r²SCAN+rVV10 gives Gd incorporated on the Mo sublattice (Gd<sub>Mo</sub>) in alpha-MoO<sub>3</sub> (Pnma, No. 62) (25% Gd-doped) a net spin moment of the cell of 6 μB and a largest spin moment on one atom of 6.749 μB.

PBEsol gives Ga incorporated on the Si sublattice (Ga<sub>Si</sub>) in Cu<sub>2</sub>MnSiS<sub>4</sub> (I-42m, No. 121) (1/5 substitution) a net spin moment of the cell of 24 μB and a largest spin moment on one atom of 4.075 μB.

HSE06 predicts that Ru incorporated on the Fe sublattice (Ru<sub>Fe</sub>) in Fe<sub>2</sub>PtNi (I4/mmm, No. 139) (1/16 substitution) (remark: doubtful) has a net spin moment of the cell of 57.57 μB.

PBEsol+U gives Sc incorporated on the Ca sublattice (Sc<sub>Ca</sub>) in CaCr<sub>2</sub>O<sub>6</sub> (C2/m, No. 12) (1/4 substitution) a net spin moment of the cell of 9 μB and a largest spin moment on one atom of 1.504 μB.

PBEsol predicts that Sn incorporated on the Se sublattice (Sn<sub>Se</sub>) in wurtzite CdSe (P6<sub>3</sub>mc, No. 186) (1/18 substitution) (remark: doubtful: the moment doesn't fit the electron count, so bands are partly filled on this k-mesh) has a net spin moment of the cell of 2.25 μB and a largest spin moment on one atom of 0.503 μB.

PBEsol gives the neutral Al vacancy (V<sub>Al</sub>) in NaTl<sub>2</sub>AlF<sub>6</sub> (Fm-3m, No. 225) (40-atom simulation cell) a net spin moment of the cell of 1 μB.

PBEsol gives Au incorporated on the Cd sublattice (Au<sub>Cd</sub>) in Na<sub>2</sub>CdGe<sub>2</sub>S<sub>6</sub> (Cc, No. 9) (1/4 substitution) a net spin moment of the cell of 1 μB and a largest spin moment on one atom of 0.241 μB.

LDA predicts that N incorporated on the S sublattice (N<sub>S</sub>) (site 3 of 5) in Rb<sub>4</sub>In<sub>2</sub>S<sub>5</sub> (P-1, No. 2) (10% N-doped) has a net spin moment of the cell of 1.001 μB and a largest spin moment on one atom of 0.543 μB.

PBEsol predicts that Mg incorporated on the Sn sublattice (Mg<sub>Sn</sub>) in hexagonal Fe<sub>3</sub>Sn (1/6 substitution) (remark: doubtful) has a net spin moment of the cell of 39.24 μB.

PBEsol predicts that a neutral F vacancy in RhF3 (Fd-3m) (32-atom cell) has a net spin moment of the cell of 1 μB and a largest spin moment on one atom of 0.245 μB.

r²SCAN gives Te incorporated on the I sublattice (Te<sub>I</sub>) in Li<sub>3</sub>ClI<sub>2</sub> (Imm2, No. 44) (1/10 substitution) a net spin moment of the cell of 1 μB and a largest spin moment on one atom of 0.478 μB.

LDA predicts that Ga incorporated on the Pd sublattice (Ga<sub>Pd</sub>) in PdSnSe<sub>3</sub> (C2/m, No. 12) (1/6 substitution) (remark: doubtful) has a net spin moment of the cell of 0.000 μB and a largest spin moment on one atom of 0.000 μB.

PBEsol gives Ti incorporated on the vanadium sublattice (Ti<sub>V</sub>) (5-fold site) in Ba<sub>2</sub>V<sub>2</sub>O<sub>7</sub> (P-1, No. 2) (1/8 substitution) a net spin moment of the cell of 1 μB.

r²SCAN predicts that Hg substituting for In (site 2 of 2) in CsYIn2Cl6 (R3) (1 in 6) has a net spin moment of the cell of 1 μB and a largest spin moment on one atom of 0.395 μB.

PBEsol predicts that Co incorporated on the Bi sublattice (Co<sub>Bi</sub>) in Bi<sub>2</sub>Si<sub>3</sub>O<sub>9</sub> (P6<sub>3</sub>/m, No. 176) (1/4 substitution) has a net spin moment of the cell of 4.002 μB and a largest spin moment on one atom of 2.847 μB.

r²SCAN+D3(BJ)-ATM predicts that H incorporated on the O sublattice (H<sub>O</sub>) (site 3 of 4) in BaTeO<sub>4</sub> (P2<sub>1</sub>/c, No. 14) (1/32 substitution) has a net spin moment of the cell of 1 μB and a largest spin moment on one atom of 0.183 μB.

r²SCAN+D3(BJ) predicts that Te incorporated on the Br sublattice (Te<sub>Br</sub>) (site 3 of 3) in Sc<sub>2</sub>H<sub>2</sub>ClBr<sub>3</sub> (P3m1, No. 156) (1/12 substitution) has a net spin moment of the cell of 1 μB and a largest spin moment on one atom of 0.510 μB.

MS1 predicts that Rh incorporated on the Ni sublattice (Rh<sub>Ni</sub>) in L12 Ni<sub>3</sub>Fe (Pm-3m, No. 221) (1/24 substitution) (remark: doubtful) has a net spin moment of the cell of 43.03 μB.

HSE06+D3(BJ) predicts that Sb incorporated on the Te sublattice (Sb<sub>Te</sub>) (site 1 of 4) in VTe<sub>2</sub> (P-6m2, No. 187) (4.17% Sb-doped) has a net spin moment of the cell of 13.76 μB and a largest spin moment on one atom of 1.796 μB.

PBEsol gives the neutral Na vacancy (V<sub>Na</sub>) (site 2 of 2) in Na<sub>2</sub>BiInSe<sub>4</sub> (P2/m, No. 10) (32-atom simulation cell) (remark: doubtful) a net spin moment of the cell of 0.388 μB and a largest spin moment on one atom of 0.028 μB.

BEEF-vdW gives a neutral Si vacancy (site 3 of 12) in SnGe3Si12 (Cm) (48-atom cell) (remark: doubtful: the moment doesn't fit the electron count, so bands are partly filled on this k-mesh) a net spin moment of the cell of 0.665 μB and a largest spin moment on one atom of 0.083 μB.

PBEsol gives the neutral Si vacancy (V<sub>Si</sub>) (site 1 of 2) in Sn<sub>3</sub>Si<sub>4</sub>Ge<sub>7</sub> (R3, No. 146) (28-atom simulation cell) (remark: doubtful) a net spin moment of the cell of 0.200 μB and a largest spin moment on one atom of 0.020 μB.

r²SCAN gives the neutral Mn self-interstitial (Mn<sub>i</sub>) in SrMnTeO<sub>6</sub> (P312, No. 149) (27-atom simulation cell) a net spin moment of the cell of 16 μB and a largest spin moment on one atom of 4.075 μB.

r²SCAN gives Ag incorporated on the Mg sublattice (Ag<sub>Mg</sub>) in Cs<sub>2</sub>SrMgBi<sub>2</sub> (P-4m2, No. 115) (1/4 substitution) a net spin moment of the cell of 1 μB and a largest spin moment on one atom of 0.122 μB.

r²SCAN predicts that C incorporated on the N sublattice (C<sub>N</sub>) (site 6 of 6) in BaWN<sub>3</sub> (P1, No. 1) (16.7% C-doped) has a net spin moment of the cell of 1 μB and a largest spin moment on one atom of 0.122 μB.

HLE16 gives S substituting for As in Sr2CaNAs (Imma) (1 in 6) a net spin moment of the cell of 0.998 μB and a largest spin moment on one atom of 0.109 μB.

r²SCAN predicts that As substituting for Se in Li3TaSSe3 (R3m) (1 in 12) has a net spin moment of the cell of 1 μB and a largest spin moment on one atom of 0.376 μB.

HSE06+D3(BJ) predicts that a neutral Hf-on-Zr antisite defect (Hf<sub>Zr</sub>) in Hf<sub>2</sub>Zr<sub>2</sub>VS<sub>10</sub> (C2/m, No. 12) (30-atom simulation cell) has a net spin moment of the cell of 2 μB and a largest spin moment on one atom of 1.097 μB.

PBEsol gives vanadium incorporated on the Cu sublattice in hexagonal delafossite ScCuO<sub>2</sub> (5.56% V-doped) a net spin moment of the cell of 2 μB and a largest spin moment on one atom of 1.297 μB.

HSE06 predicts that Sn incorporated on the Sb sublattice (Sn<sub>Sb</sub>) in a sheet of BiSbSeTe<sub>2</sub> (1/7 substitution) has a net spin moment of the cell of 1 μB and a largest spin moment on one atom of 0.186 μB.

PBEsol predicts that Nb incorporated on the Sr sublattice (Nb<sub>Sr</sub>) in SrAl<sub>4</sub>O<sub>7</sub> (C2/c, No. 15) (1/4 substitution) has a net spin moment of the cell of 3 μB and a largest spin moment on one atom of 1.623 μB.

r²SCAN predicts that the neutral Ca vacancy (V<sub>Ca</sub>) in Ca<sub>2</sub>Mg<sub>2</sub>CuP<sub>3</sub> (P6<sub>3</sub>/mmc, No. 194) (48-atom simulation cell) (remark: doubtful) has a net spin moment of the cell of 0.472 μB and a largest spin moment on one atom of 0.039 μB.